Calculated properties

compound; space group; functional; E_f [eV per atom]; experiment
orthorhombic CsBa2Ir2Si7; Cmcm; PBEsol; -0.47; -
tetragonal Cs2UO4; I4/mmm; r2SCAN+rVV10; -2.89; formation enthalpy = -1927.1 kJ/mol (powder, 298.15 K, from sulphate cycle, solution calorimetry)